Calculated properties

GGA-PBE run on Ge2Hf3 (P4/mbm, No. 127), neutral Hf-site vacancy (6-fold site), germanium-rich, 30 atoms/cell (remark: doubtful: it includes the strain energy of another functional's geometry) finished: energy of formation = 1.83 eV
PET-MAD-S 1.6 (machine-learned potential) run on CGe3 (P63mc, No. 186), neutral Ge-site vacancy (next to 1 C), germanium-rich, 32 atoms/cell finished: energy of formation = 0.76 eV
GGA-PBEsol run on Ge2SSe, neutral antisite Se on the Ge sublattice (next to 1 S and 2 Se) in a sheet, 32-atom cell, chemical potentials of the pure elements (remark: doubtful) finished: energy of formation = 1.47 eV
GGA-PBEsol run on Hf3O8Zr (I-42m, No. 121), neutral antisite Zr on the Hf sublattice (site 2 of 2), 24-atom cell, chemical potentials of the pure elements (remark: doubtful) finished: energy of formation = 0.30 eV
GGA-PBEsol run on Ag7CuO4 (R-3m, No. 166), neutral Ag self-interstitial, 24-atom cell, chemical potentials of the pure elements finished: energy of formation = 1.07 eV
PET-OMat-S (machine-learned potential) run on GeMoSi3W (Amm2, No. 38), neutral W-site vacancy, 36-atom cell, chemical potentials of the pure elements finished: energy of formation = 3.15 eV
LDA run on Sb4Se3Te3 (P-1, No. 2), neutral Te-site vacancy (3-fold site), 30-atom cell, chemical potentials of the pure elements finished: energy of formation = 1.42 eV
SevenNet-l3i5 (machine-learned potential) run on GdInN2 (R-3m, No. 166), neutral antisite Gd on the In sublattice, 28-atom cell, chemical potentials of the pure elements finished: energy of formation = -3.10 eV
RPBE run on C7Ge (P-43m, No. 215), neutral C-site vacancy (next to 4 C), germanium-rich, 32 atoms/cell (remark: doubtful: it includes the strain energy of another functional's geometry) finished: energy of formation = 3.03 eV
revPBE+D3(BJ) run on In2SeS (P1), neutral Se vacancy (site 2 of 4), 32-atom cell, from the pure elements (remark: doubtful: it includes the strain energy of another functional's geometry) finished: energy of formation = 2.23 eV
SevenNet-l3i5 (machine-learned potential) run on Ba2TiPbO6 (P4mm), neutral Ba vacancy, 30-atom cell, from the pure elements finished: energy of formation = 7.90 eV
PBE+D4 run on Bi4Sb2SeTe5 (P3m1, No. 156), neutral antisite Sb on the Bi sublattice (site 3 of 4), 36-atom cell, chemical potentials of the pure elements (remark: doubtful: it includes the strain energy of another functional's geometry) finished: energy of formation = 0.31 eV